Simulation summary

sillenite-type Bi12GeO20 was studied in r²SCAN shifted to the HSE06 gap + SOC, where its onset of direct absorption at 10 per μm equals 3.80 eV, its direct absorption at 589 nm equals 0.00 per μm and its efficiency of an ideal solar cell 0.5 μm thick by direct absorption equals 1.0 %.